compound  theory  volume [Å³/atom]
211 MAX phase Nb2AlC  BLYP  15